DFT-PBE run on rhombohedral ScLiF₄ (space group R3̄m) (remark: doubtful) finished: electron effective mass = 8.77 mₑ
DFT-PBEsol run on rhombohedral Mg₅SSe₄ (space group R3m) finished: electron effective mass = 0.20 mₑ
DFT (LDA) run on monoclinic MgV₂O₆ (space group C2/m) finished: electron effective mass = 2.60 mₑ
DFT (LDA) run on PbZnSSe (space group P3m1) finished: electron effective mass = 0.64 mₑ
PBE+D3(BJ) run on hexagonal Ga₂SeS (space group P6̄m2) finished: electron effective mass = 0.16 mₑ
PBE+D3+SOC run on monoclinic AgCu₅I₆ (space group Pm), uniaxial strain ε = +1.5% along [010] finished: electron effective mass = 0.16 mₑ
DFT-PBE run on cubic NaLaHf₂O₆ (space group Fm3̄m) finished: electron effective mass = 3.51 mₑ
DFT (LDA) run on trigonal Mg₂Zn₄S₃Te₃ (space group P3m1) finished: electron effective mass = 0.19 mₑ
rev-vdW-DF2 run on hexagonal BN (space group P6̄m2), ε_biax = +1% in the (0001) plane (remark: doubtful: the result may have an error that comes from the set-up or the analysis) finished: electron effective mass = 0.86 mₑ
DFT-PBEsol run on rhombohedral Sr₂Zr₇O₁₆ (space group R3̄) (remark: doubtful) finished: electron effective mass = 2.83 mₑ
DFT (LDA) run on hexagonal Al₂SeS (space group P6₃mc) finished: electron effective mass = 0.47 mₑ
PBE+D3(BJ) run on rhombohedral GaS (space group R3m), uniaxial strain ε = +2.4% along [0001] finished: electron effective mass = 0.46 mₑ
DFT-PBEsol run on rhombohedral Zr₃Si₃N₈ (space group R3), at the lattice parameters of Ge₃Si₃N₈ finished: electron effective mass = 0.48 mₑ
DFT (LDA) run on monoclinic Mg₂Cd₂ZnHgTe₆ (space group C2), ε_biax = -0.5% in the (100) plane finished: electron effective mass = 0.08 mₑ
DFT-PBEsol run on SnSi3O8 (space group Immm) finished: electron effective mass = 0.33 mₑ
DFT-PBE run on monoclinic TaSbO₅ (space group P2/m), ε_biax = +2.4% in the (001) plane (remark: doubtful: the gap is so narrow that the bands may be inverted) finished: electron effective mass = 0.25 mₑ
PBE+D3(BJ) run on monoclinic InSe (space group C2/m), +3.6% biaxial strain in the (001) plane, other dimensions held finished: electron effective mass = 0.20 mₑ; vs observed: unstrained InSe (phase not stated): electron mass = 0.143 m_e
PBE+D3(BJ) run on t-BaSnF₄, ε_biax = -0.8% in the (001) plane finished: electron effective mass = 0.64 mₑ
LDA+U run on ZrTi3O8 (space group P1) (remark: doubtful) finished: electron effective mass = 3.13 mₑ
GLLB-SC run on rhombohedral ScGaO₃ (space group R3c), uniaxial strain ε = -1% along [0001] finished: electron effective mass = 0.50 mₑ
revPBE run on orthorhombic RbLiTa₂O₆ (space group Amm2) finished: electron effective mass = 0.54 mₑ
DFT (r2SCAN) run on tetragonal HfZrO₄ (space group I4₁/a), uniaxial strain ∥ [001]: +1.5%, transverse dimensions constant finished: electron effective mass = 0.94 mₑ
DFT (r2SCAN) run on GeSi3O8 (space group P3), -1% biaxial strain in the (0001) plane finished: electron effective mass = 0.60 mₑ
DFT (r2SCAN) run on trigonal Al₅BN₆ (space group P3m1), external pressure of 2.5 GPa finished: electron effective mass = 0.37 mₑ